{"compound": "KNaCuAs", "space_group": "Ama2, #40", "method": "B1WC", "energy of mixing from Na2CuAs and K2CuAs in the Cmcm structure [meV/atom]": 30.79}